Calculated properties

BaAgTeF (#129)
functional: PBE0
calculated smallest direct gap: 3.223 eV

buetschliite (K2CaC2O6), -1.5% biaxial strain in the (0001) plane
functional: HSE06@PBE
calculated smallest direct gap: 6.152 eV

TiWO5 (Pm), at 2.5 GPa
functional: r2SCAN0
calculated smallest direct gap: 3.473 eV

GaAl5P6 (#8)
functional: LDA
calculated smallest direct gap: 1.826 eV

Cs4MgAs2Cl12 (#166), +1% biaxial strain in the (10-10) plane
functional: HSE06@PBE
calculated smallest direct gap: 4.175 eV

InBNP (#156), on the lattice of GaBNP
functional: HSE06
calculated smallest direct gap: 1.195 eV

LuGaAl2O6 (#146)
functional: PBEsol
calculated smallest direct gap: 3.695 eV

PbSn4Se5 (#139)
functional: HSE06
calculated smallest direct gap: 0.171 eV